DFT results

wurtzite GaN [P63mc], As on N's site next to Mn on Ga's site, charge 0, spin 2, about C3v symmetry, nucleus: Ga with 4 N at 1.92 to 1.99 Å, 2.8 Å from the atom with the most spin, mean of 3 alike
functional: DD-PBE0 on HSE06 geometries
remark: the isotropic part lacks core polarization
isotropic ⁶⁹Ga hyperfine coupling a: 5.32 MHz
axial ⁶⁹Ga hyperfine coupling b (A∥ = a + 2b): 0.64 MHz